Calculated properties

[DFT-r2SCAN] amorphous In-Zn mixed oxide with a molar In-to-Zn ratio of 5:1, O atom (bonded to 3 In; 3.06 Å from the defect) at interstitial H (charge -1; as H on metal; nearest metals In at 1.8 Å, In at 2.2 Å, In at 2.8 Å, In at 3.0 Å and In at 3.3 Å) (remark: such values missed their lab check; a learned potential made the glass; the structure isn't a minimum in HSE06; usually not the lowest form at this charge): electric quadrupole coupling constant C_Q of the O-17 nucleus = 4.07 MHz, EFG asymmetry parameter η = 0.51
[RPBE//rev-vdW-DF2] reaction Co(iPr-dad)2* → Co(CH3CH(CH3)NCHCNCH(CH3)CH3)(iPr-dad)* + H* on Co/Si-terminated CoSi(100) precovered with 20.5 Co per nm², 1.56 nm² cell, iPr-dad: 1,4-diisopropyl-1,4-diazabutadiene (remark: may include the slab's own magnetism; the surface itself rearranges; DFT didn't follow the whole path): activation energy from the adsorbed reactant = 0.80 eV
[transition-state theory on rev-vdW-DF2//r²SCAN+rVV10] AlN(101̄0) surface with one NH₂ bonded to each topmost Al atom and one H to each topmost N atom, reaction N-AlH2(NMe3)* + NH3 → N-AlH(NH2)(NMe3)* + H2 (co-reactant's ligand exchange; following N-H* + AlH3(NMe3) → N-AlH2(NMe3)* + H2; the grafted Al is bonded to one N and two NH2 of the surface), 0.93 nm² cell (remark: r2SCAN+rVV10 missed its lab check on barriers): log10 of the barrier-crossing rate in s⁻¹ per vacant site from the gas phase at 100 °C and 1 Torr = -1.8, log10 of the barrier-crossing rate in s⁻¹ per vacant site from the gas phase at 200 °C and 1 Torr = -1.0, log10 of the barrier-crossing rate in s⁻¹ per vacant site from the gas phase at 300 °C and 1 Torr = -0.5, log10 of the barrier-crossing rate in s⁻¹ per vacant site from the gas phase at 400 °C and 1 Torr = -0.1, lg(k/s⁻¹) for passage over the barrier from the adsorbed state at 100 °C = 3.8, lg(k/s⁻¹) for passage over the barrier from the adsorbed state at 200 °C = 5.5
[CCSD(T)//ωB97X-D3(BJ)] gas-phase DEA pathway of TiF₄(AsH₃) with TiF₄⁻ as the ionic fragment and AsH₃ as the neutral fragment (remark: not checked against measurements; some of this molecule's thresholds have a large triples correction): minimum energy thermochemically required for the reaction at 0 K = -1.52 eV
[ωB97M-V//r²SCAN+rVV10] dicobalt hexacarbonyl tert-butylacetylene adsorbed on bare hexagonal La2O3(0001), coverage 0.83 per nm², intact (remark: not checked against measurements): adsorption energy (negative if bound) = -1.43 eV
[r²SCAN-D4//ωB97X-D3(BJ)] intermediate of the gas-phase ligand exchange Ta(N(CH3)2)5 + SiH2Cl2 → TaH(N(CH3)2)4 + SiHCl2N(CH3)2, singlet, with both the old and the new bonds (remark: not checked against measurements): enthalpy at 298 K with respect to the infinitely separated reactants = -18.3 kJ mol⁻¹
[scalar-relativistic r²SCAN] isolated neutral Hf–Tl atom pair, lowest electronic state found, classical scattering by the repulsive part of the potential, by centre-of-mass energy (remark: not checked against measurements): cross section for momentum transfer at an energy of 100 eV = 5.81 Å², cross section for momentum transfer at an energy of 300 eV = 3.78 Å², cross section for momentum transfer at an energy of 1000 eV = 2.24 Å², cross section for momentum transfer at an energy of 3000 eV = 1.31 Å²
[G0W0@ωB97X-D3(BJ)//ωB97X-D3(BJ)] gaseous nBuNH2, name: butylamine: vertical ionization energy from occupied level 7 (counted from the HOMO, degenerate levels as one) = 14.2 eV, vertical ionization energy from occupied level 8 (counted from the HOMO, degenerate levels as one) = 15.1 eV, vertical ionization energy from occupied level 9 (counted from the HOMO, degenerate levels as one) = 15.9 eV, vertical ionization energy from occupied level 10 (counted from the HOMO, degenerate levels as one) = 17.2 eV, vertical ionization energy from occupied level 11 (counted from the HOMO, degenerate levels as one) = 19.5 eV
[r²SCAN molecular dynamics] initially clean Al(111) with 3.6 O atoms added per nm², recoil ejection of O from the surface, kick along the outward normal to the O atom, which has 3 O-Al bonds to the surface and is outermost, 0.83 nm² cell at 0 K, one trajectory after a recoil of 9.299 eV: potential energy change at 5.19 fs = 1.18 eV, potential energy change at 11.05 fs = 3.60 eV, potential energy change at 17.09 fs = 5.47 eV, potential energy change at 26.59 fs = 6.70 eV, potential energy change at 38.77 fs = 7.51 eV, potential energy change at 51.27 fs = 8.02 eV
[r²SCAN with a full core hole] amorphous Ga-Zn mixed oxide with a molar Ga-to-Zn ratio of 5:1, O atom (of a hydroxyl; neighbours Ga at 1.86 Å (which has 5 O), Ga at 1.94 Å (5 O); H at 0.997 Å; 1.0 Å from the defect) at interstitial H (charge +1; as a hydroxyl; nearest metals Ga at 2.3 Å, Ga at 2.3 Å, Ga at 2.5 Å, Ga at 3.3 Å and Ga at 3.3 Å), 1 eV broadening, energy scale calibrated to ZnO's measured peak (remark: such values missed their lab check; a learned potential made the glass): photon energy at which the O K-edge absorption cross section first reaches 0.25 Mb = 534.11 eV, O K-edge absorption centroid position in the 528–548 eV window = 540.07 eV, O K-edge NEXAFS peak position (1st of 3) = 536.3 eV, photon energy of O K-edge absorption peak 2 of 3 = 540.7 eV, O K-edge absorption peak energy (3rd of 3 peaks) = 546.3 eV
[LAK on r²SCAN geometries] amorphous In-Ga oxide (In:Ga = 1:1), nearest metal to an H on metal at an O vacancy holding two H (charge +2) (remark: such values missed their lab check; a learned potential made the glass; some sites aren't minima in HSE06): magnitude of the ⁷¹Ga quadrupole coupling constant C_Q, averaged over 7 sites where the metal is Ga = 18.8 MHz, minimum absolute ⁷¹Ga quadrupolar coupling constant C_Q among 7 sites where that atom is Ga = 9.6 MHz, ⁷¹Ga nuclear quadrupole coupling constant C_Q (largest absolute value, 7 sites with Ga in that position) = 26.2 MHz, 1σ variability of the ⁷¹Ga QCC magnitude (C_Q) among 7 Ga sites = 6.3 MHz
[DFT-r2SCAN] gallium(III) nitride, defect pair of Li substituting for Ga and Mg substituting for Ga (Li_Ga–Mg_Ga), net spin 2 μB at charge -1 and 1 μB at charge -2 (remark: the pair isn't bound at some charges; such values missed their lab check): reorganisation energy λ for q = -1, starting at the q = -2 equilibrium geometry = 0.20 eV, electron–phonon coupling strength (Huang–Rhys factor) in charge state -1, from the geometry of charge state -2 = 3.5, energy of the effective phonon mode at charge -1, 1D configuration coordinate for the -1/-2 transition = 30 meV, reorganisation energy λ for q = -2, starting at the q = -1 equilibrium geometry = 0.25 eV, electron–phonon coupling strength (Huang–Rhys factor) in charge state -2, from the geometry of charge state -1 = 4.2, energy of the effective phonon mode at charge -2, 1D configuration coordinate for the -1/-2 transition = 40 meV
[HSE06 on r²SCAN geometries] amorphous In-Zn mixed oxide with a molar In-to-Zn ratio of 2:1, Zn atom (bonded to 4 O at 1.90 to 2.05 Å), defect-free, quenched sample 5 (remark: such values missed their lab check; a learned potential made the glass): C_Q(⁶⁷Zn) = -13.2 MHz
[DFT-r2SCAN] amorphous In-Ga mixed oxide with a molar In-to-Ga ratio of 2:1, In atom (bonded to 6 O; 3.81 Å from the defect) at interstitial H (charge -1; as a hydroxyl; nearest metals Ga at 2.5 Å, In at 2.6 Å, In at 2.7 Å, Ga at 2.8 Å and In at 3.5 Å) (remark: not checked against measurements; a learned potential made the glass; it may ionize in a larger cell; metals trap two of the electrons, and in HSE06 such forms are almost never as stable as charge +1; without the cell's charged background, about 0.2 eV higher per unit of positive charge; with the core hole its sign may differ): In 1s binding energy shift without final-state effects, relative to the In average in the defect-free film = -0.02 eV, initial-state contribution to the In 1s binding energy shift, referenced to the same atom with no defect present = 0.05 eV
[r²SCAN+rVV10] slab model of the antipolar orthorhombic Pbca Hf₀.₅Zr₀.₅O₂ (211) surface (free-standing, 5 cation layers), indexed on a 10.0 × 5.2 × 5.1 Å cell, Hf and Zr in alternate planes, at +1.5% biaxial strain, bare (remark: not checked against measurements): bulk stress σxx at the same strain (x along the 7.39 Å in-plane cell edge, tension positive) = 5.78 GPa, in-plane stress σ orthogonal to the 7.39 Å cell vector (bulk reference at the same strain, + tensile, − compressive) = 5.99 GPa, absolute off-diagonal in-plane stress σxy of the equally strained bulk crystal (x ∥ 7.39 Å lattice vector) = 0.52 GPa
[DFT-r2SCAN] RuAl (CsCl-type) Σ7(321)[1̄11] STGB with Si substituted for Ru, 1.0 solute atoms per nm² (remark: not checked against measurements): most-stable-site segregation energy, bulk RuAl same-site reference, negative when bound = -1.05 eV